DFT results

| Compound | Case | Theory | Remark | Zn 2p3/2 BE (vs. E_vac of the adsorbate-free surface, one-point calibration to experiment) [eV] |
|---|---|---|---|---|
| wurtzite (B4) ZnO with a bare (10-10) surface | surface Zn atom (bonded to 3 O, and to N of the adsorbate; level with the adsorbate-free surface's top heavy atom; one of 2 alike) beside the adsorbed product of the step ZrCp(NMe2)3 → Zr(C5H5)(NMe2)2* + NMe2*, coverage 0.75 per nm² | r2SCAN ΔSCF on r2SCAN+rVV10 geometries | its lab check passed, but had no case like this; its calibration, in a metal, may not carry over; the product may have lower forms | 1026.74 |